DFT results

formula  space group  case  functional  remark  result
isolated neutral Al–Cl diatomic system  -  energies in the center-of-mass system, classical scattering by the repulsive branch of the lowest state identified  scalar-relativistic Hartree-Fock  not checked against measurements  MTCS at 100 eV 3.08 Å²; MTCS at 300 eV 1.59 Å²; MTCS at 1000 eV 0.721 Å²; MTCS at 3000 eV 0.294 Å²
bare (111)-oriented iridium surface  -  C atom (in CO; bonded to O, and to Ir of the surface; one of 2 alike) of reacted Cr(CO)6 (split into C4CrO4 (on Ir) and 2 × CO (on Ir)), surface coverage 0.98 nm⁻²  PBEsol ΔSCF on r2SCAN+rVV10 geometries  not checked against measurements; other products may be lower  C 1s CLS with the bare substrate's work function added, vs. gaseous Cr(CO)6 (C site bonded to O and Cr) -1.77 eV
gas-phase reaction ZrCpH3 → ZrCpH2 + H  -  -  a collision-limit estimate on ωB97M(2)//PBE0-D3(BJ)  not checked against measurements  log₁₀ of the upper-bound high-pressure-limit rate coefficient in s⁻¹ at 200 °C -17.4; log₁₀ of the upper-bound high-pressure-limit rate coefficient in s⁻¹ at 300 °C -11.5; log₁₀ of the upper-bound high-pressure-limit rate coefficient in s⁻¹ at 400 °C -7.4
a-In–Ga–Zn–O with cation ratio In:Ga:Zn = 4:1:1  -  O atom (bonded to 2 In, 1 Ga and 1 Zn; 2.94 Å from the defect) at interstitial H (charge +1; as a hydroxyl; nearest metals Ga at 2.5 Å, In at 2.5 Å, In at 2.5 Å, Zn at 2.7 Å and In at 3.3 Å)  HSE06 on r2SCAN geometries  such values missed their lab check; a learned potential made the glass; the sign means little, as η is near 1  ¹⁷O quadrupole coupling constant (C_Q) 3.00 MHz
the reaction Ti(HBr)(NH)Br3* → Ti(NH)Br3* + HBr* on N/Ti-terminated TiN(100)  -  -  rev-vdW-DF2  freeing the products takes more than this barrier; a reactant or product has no intact minimum  d(Ti–Br) at the transition state for the bond being cleaved 4.01 Å; transition-state imaginary-mode wavenumber with immobile slab atoms, sign dropped 13 cm⁻¹; q_Bader(ads) at the TS -1.03 e; zero-point vibrational energy correction to the forward reaction barrier -0.01 eV
Int2 (Si(OSiH3)(OH)2-OH + HF, Si–O cleavage, SiO2 cluster model, aq.)  -  3 further explicit waters, etchant at 1 mol/L, associative path; at this point: adduct  B3LYP-D4/C-PCM  -  Si–O distance to the leaving group 1.677 Å; Si–F bond distance (new bond) 1.715 Å; angle between the newly formed bond and the leaving-group bond 92 deg
the reaction CHNCH* → HCN* + CH* on Si-terminated CoSi2(111)  -  -  optB88-vdW//rev-vdW-DF2  not checked against measurements  ΔE of reaction with adsorbates at infinite separation 0.43 eV
amorphous InGaZnO4  -  nearest metal to an H on metal at an O vacancy holding two H (charge 0)  LAK ΔSCF on r2SCAN geometries  not checked against measurements; a learned potential made the glass; some sites include a lasting rearrangement of the glass  avg. ΔBE(Ga 2p) (7 Ga sites, vs. mean Ga BE of the defect-free film) 0.08 eV; Ga 2p BE shift vs. the defect-free film's Ga mean (lowest of 7 Ga sites) -0.31 eV; Ga 2p core-level shift (CLS) from the mean Ga 2p BE of the defect-free film, maximum across the 7 sites that are Ga 0.28 eV; dispersion (1 s.d.) of gallium 2p core-level shifts among the 7 such sites occupied by gallium 0.22 eV; avg. ΔBE(In 3d) (8 In sites, vs. mean In BE of the defect-free film) 0.04 eV; In 3d BE shift vs. the defect-free film's In mean (lowest of 8 In sites) -0.21 eV
Ge-I  -  Mg interstitial defect (Mg(i)), q = +2  PBEsol  the host's gap nearly or wholly closes in this functional  longitudinal force constant Φ_L(Mg–Ge) for the 4 Ge atoms nearest to Mg 3.8 eV/Å²; k_stretch(Mg–Ge) for the 5th–10th nearest Ge 1.6 eV/Å²
tetragonal PdO  -  -  r2SCAN+rVV10//rev-vdW-DF2  not checked against measurements; counts from a falsely ferromagnetic state of an element  Δ_fH at T = 298 K, harmonic, referenced to Pd(s) + O2(g) at p(O2) = 1 bar -0.605 eV/atom
a-In–Ga–Zn–O with cation ratio In:Ga:Zn = 3:2:1  -  O atom (neighbours Ga at 1.81 Å (which has 4 O), In at 2.14 Å (6 O), In at 2.16 Å (4 O); 2.74 Å from the defect) at an O vacancy holding two H (charge 0; as two H on metals; the missing O was bonded to 2 In, 1 Ga and 1 Zn; nearest metals Zn at 1.9 Å, Ga at 2.1 Å, In at 2.5 Å, In at 3.1 Å and In at 3.6 Å)  r2SCAN ΔSCF  not checked against measurements; a learned potential made the glass  O 1s XPS binding energy shift vs. the mean over O atoms in the defect-free film -0.50 eV
rock-salt MgO  -  F–H complex (F(O)–H(i)), ground-state configuration in each charge state  HSE06  not checked against measurements  lowest principal elastic dipole moment at charge 0 (positive sign: defect expands the lattice) 8.4 eV; intermediate eigenvalue of the elastic dipole tensor in charge state 0 (positive for lattice expansion) 8.4 eV; elastic dipole tensor, max. principal value (q = 0, > 0 for expansion) 18.3 eV
hydroxyl-covered monoclinic HfO2(-111) with OH densities of 2.3 nm⁻² (terminal) and 2.3 nm⁻² (bridging)  -  C atom (bonded to 2 H, O and C) of intact adsorbed BuOH, surface coverage 0.76 nm⁻²  HSE06 ΔSCF on r2SCAN+rVV10 geometries  not checked against measurements  core-level C 1s binding-energy shift (relative to C bonded to 2 H, O and C in gaseous BuOH) -0.24 eV
Rh2Si  Pnma  chlorine atom occupying a rhodium lattice site, 4c Rh position, closest atom Si at 2.39 Å  r2SCAN + defect scattering theory  not checked against measurements; another form has nearly the same energy  direction-averaged residual resistivity per atomic percent in the dilute limit 65.2 μΩ cm per at.%; a-axis residual resistivity per atomic percent in the dilute limit 69.3 μΩ cm per at.%; specific residual resistivity along the b axis (dilute limit) 73.5 μΩ cm per at.%; Δρ_0,c per at.% in the dilute limit 52.9 μΩ cm per at.%
an O vacancy in amorphous In-Ga-Zn oxide (In:Ga:Zn = 3:1:1)  -  168-atom sample no. 5  r2SCAN + transition-state theory  a learned potential made the glass; not checked against measurements; corrected for the glass's own relaxation  log₁₀(D / cm² s⁻¹) in charge state +2 at 100 °C -15.3; log₁₀(D / cm² s⁻¹) in charge state +2 at 200 °C -12.7; log₁₀(D / cm² s⁻¹) in charge state +2 at 300 °C -10.9; log₁₀(D / cm² s⁻¹) in charge state +2 at 400 °C -9.7
solid Pb(acac)2  -  molecular crystal, space group P21/c, 4 formula units per primitive cell  PBE0-D4//rev-vdW-DF2  the same calculation in rev-vdW-DF2 missed its lab check on differences between like compounds; melting and decomposition are ignored; this method overstates metal-organics' vapor pressures, on average over tenfold  decadic logarithm of the saturation pressure p_sat in Pa at 25 °C -2.9; decadic logarithm of the saturation pressure p_sat in Pa at 100 °C 1.2; decadic logarithm of the saturation pressure p_sat in Pa at 150 °C 3.1; decadic logarithm of the saturation pressure p_sat in Pa at 200 °C 4.5; sublimation temperature at 1 Torr vapor pressure 397 K
Ta  Im-3m  uniaxial strain ε_zz, z ⊥ (100), ε_xx = ε_yy = ε_xy = 0  r²SCAN  -  true axial stress σ_t under 1.2% tensile strain 3.11 GPa; true axial stress σ_t under 3% tensile strain 7.47 GPa; true axial stress σ_t under 6% tensile strain 13.8 GPa; true axial stress σ_t under 9% tensile strain 18.6 GPa; true axial stress σ_t under 12% tensile strain 22.5 GPa; true axial stress σ_t under 15% tensile strain 25.7 GPa
gas-phase ion-pair formation e⁻ + MoMe(CO)3 → MoMe(CO)2⁻ + CO⁺ + e⁻  -  -  r2SCAN-D4//ωB97X-D3(BJ)  not checked against measurements; a ground state's spin is unsure  minimum energy thermochemically required for the reaction at 0 K 14.25 eV
wurtzite Al0.75Sc0.25N doped with 16.7% La on the cation sites  -  (0001)-oriented film at -1% epitaxial strain, biaxial, one Al28Sc12La8N48 special quasirandom structure, uniform switching through the hexagonal layered (h-BN-type) phase  HSE06 on r2SCAN+rVV10 geometries  -  theoretical band gap (at the transition state) 2.80 eV
formation of the MoH2F3⁺/F⁻ ion pair (cation rearranged) in electron collisions with free MoH2F4 molecules  -  -  PBE0-D3(BJ)//ωB97X-D3(BJ)  not checked against measurements  minimum energy thermochemically required for the reaction at 0 K 9.09 eV
La on the Hf sublattice at the 180° domain boundary on (100) in polar orthorhombic Hf0.5Zr0.5O2 (Pca2_1, No. 29)  -  with the tetragonal pattern reversed and the polar layers in register, cations ordered in planes that alternate along c, charge -1, defect at (0, 0, 0) of the non-polar parent's cell, one defect per 51 Å² of wall  PBEsol on r2SCAN+rVV10 geometries  not checked against measurements; uncorrected for its images' field, which can attract the wall  magnitude of ΔE between the domains on either side of the wall 0.002 eV
hydroxylated monoclinic ZrO2(-111), with 4.5 bridging OH per nm²  -  reaction [C4H9S]* + MoCl5 → Cl* + [C4H9S]MoCl4 at a full inhibitor layer of butanethiol (bound by BuSH + OH* → C4H9S* + H2O; 3.0 per nm²), 1.33 nm² cell, gas at 10 Pa  transition-state theory on HSE06-D3(BJ)//r2SCAN+rVV10  not checked against measurements; no saddle was found; the products lie above the transition state; with estimated vibrations  log10 of the fraction of impinging molecules that react at 400 °C 0.0
bare (110)-oriented molybdenum surface  -  C atom (bonded to 2 H, C and S) of intact adsorbed EtSH, surface coverage 0.89 nm⁻²  RPBE ΔSCF on r2SCAN+rVV10 geometries  not checked against measurements; at best metastable, as a reacted form is lower  core-level C 1s binding-energy shift (relative to C bonded to 2 H, C and S in gaseous EtSH, after adding the adsorbate-free surface's work function) -1.88 eV
h-BN  P63/mmc  interstitial F, with the pure elements as reservoirs  r2SCAN+rVV10 with HSE06 band edges  a lower state may be missing; not checked against measurements  E_form (E_F at midgap) -1.62 eV; favored charge state for the Fermi level at the gap center -1 e
gas-phase reaction Hf(NiPr2)(OMe)3 → HfH(OMe)3 + iPrN=CMe2  -  -  transition-state theory on PBE0-D3(BJ)  not checked against measurements; the saddle lies below the separated products  lg(k∞/s⁻¹) at T = 200 °C -5.8; lg(k∞/s⁻¹) at T = 300 °C -2.5; lg(k∞/s⁻¹) at T = 400 °C -0.1
TiBr3 adsorbate on the Si termination of TiSi(210) (axis convention b < c < a)  -  -  detailed balance with unit sticking on r2SCAN+rVV10//rev-vdW-DF2  the same calculation in rev-vdW-DF2 missed its lab check on binding energies  log10 of the rate constant for desorption in s⁻¹ at 200 °C -16.0; log10 of the rate constant for desorption in s⁻¹ at 300 °C -10.2; log10 of the rate constant for desorption in s⁻¹ at 400 °C -6.1
Sr2TiO4 in the Ruddlesden-Popper structure with 1 substitutional Ca on the Sr sublattice per 4-formula-unit cell  -  stress-free, space group Cm, the ideal Ruddlesden-Popper cell's axes a ≤ b  LDA  not checked against measurements; the cell is polar, so this may be a frozen ferroelectric's response; includes local shifts around the defects  ionic polarization calculated from formal charges 4.2 μC cm⁻²
a-In–Ga–Zn–O with cation ratio In:Ga:Zn = 4:2:3  -  In atom (bonded to 5 O; 3.83 Å from the defect) at interstitial H (charge +1; as a hydroxyl; nearest metals Zn at 2.5 Å, In at 2.6 Å, In at 2.9 Å, In at 3.1 Å and Ga at 3.2 Å)  r²SCAN  such values missed their lab check, which had only other elements; a learned potential made the glass  nuclear quadrupole interaction constant C_Q(¹¹⁵In) 252 MHz; EFG tensor asymmetry 0.38
L12 LuGa3  -  -  r2SCAN + Boltzmann transport with electron-phonon scattering  this method missed its lab check  electron-phonon resistivity ρ_e-ph at T = 295 K 12.6 μΩ·cm; λ_mfp at 295 K, from ρλ/ρ_e-ph 7.24 nm
In substituting for one Co atom 1.9 Å beneath the (0001) surface of ferromagnetic Co  -  -  BEEF-vdW on rescaled rev-vdW-DF2 geometries  the same calculation in rev-vdW-DF2 missed its lab check on pure metals  formation energy of substitutional In on the Co site relative to InH3(g) − 3/2 H2(g) and ferromagnetic Co(s) -0.63 eV; energy of the impurity at this site relative to the same kind of site 4.0 Å deep (negative means more stable here) 0.16 eV
an extra H atom in amorphous Ta2N  -  in one cell, at the highest saddle of the easiest endless path, with nearby atoms Ta 1.82, Ta 1.83, Ta 1.87 Å away, without zero-point energy  PBEsol on rescaled r2SCAN geometries  not checked against measurements; for H in metallic glasses such barriers are mostly above the measured ones; a learned potential made the glass  E_a for permeation from H2(g) per atom 0.11 eV; energy barrier to diffusion E_diff 0.91 eV
SiHOCH(CH2N(CH3)2)(CH3) adsorbed on Ni-terminated δ-Ni2Si(100) (axes b < a < c)  -  -  r2SCAN+rVV10//rev-vdW-DF2  the same calculation in rev-vdW-DF2 missed its lab check  formation energy with gas-phase CH4, NH3, H2O, SiH4 and H2 molecules as reference 1.86 eV